Computed values

orthorhombic tridymite (SiO2) (C2221), (110) surface, 4.4 Å film | HSE06@PBE | theoretical bandgap energy 7.35 eV [experimental value: bulk SiO2 (amorphous, fused silica): band gap 9.0 eV (298 K)]
ordered GaP0.4As0.6 (Cm), neutral arsenic monovacancy (site 1 of 2), 30-atom cell | revTPSS (remark: doubtful: the moment doesn't fit the electron count, so bands are partly filled on this k-mesh) | net magnetic moment of the simulation cell (spin only) 0.889 μ_B | maximum spin magnetic moment on a single atom 0.153 μ_B